formula & system & method & remark & log10 of the uptake rate on W(110) over that on Si3N4 (250 °C) & log10 of the uptake rate on W(110) over that on Si3N4 (350 °C) \\
\hline
pristine W(110) compared with an amorphous Si$_3$N$_4$ surface carrying 4.3 NH$_2$ and 4.3 NH groups per nm² & initial uptake of Hf(NO3)4 after the inhibitor (dimethylamino)trimethylsilane (100 Pa; a full layer wherever it stays), under 10 Pa of precursor & transition-state theory on rev-vdW-DF2//r2SCAN+rVV10 (no better than guessing on published processes) & this method missed its lab check on sticking probabilities; first steps on ideal surfaces, not a film's selectivity; one patch of a glass that a learned potential made; the slab has a lower form; this approach missed its lab check on selectivity; uptake on Si3N4 may be too high; uptake on W(110) may be too high & 2.7 & 3.4 \\